bimolecular oxidative-addition reaction between W(CO)$_{5}$(g) and H$_{2}$S(g) producing WH(SH)(CO)$_{5}$(g) | transition-state theory with Eckart tunneling on PBE0-D3(BJ)//ωB97X-D3(BJ) (remark: the same calculation in ωB97M-V missed its lab check on rates; overstated, as the saddle lies below the reactants; may be far slower at low pressure) | log10 of the rate constant in cm³ molecule⁻¹ s⁻¹ (100 °C, high-pressure limit): -10.0 | log10 of the rate constant in cm³ molecule⁻¹ s⁻¹ (200 °C, high-pressure limit): -10.5 | log10 of the rate constant in cm³ molecule⁻¹ s⁻¹ (300 °C, high-pressure limit): -10.9 | log10 of the rate constant in cm³ molecule⁻¹ s⁻¹ (400 °C, high-pressure limit): -11.1